Q: What does HSE06 give for antiperovskite Ca3OSn (+0.75% equibiaxial strain in (110)) (remark: without LO-TO splitting)?
A: The top optical phonon is 288 cm-1.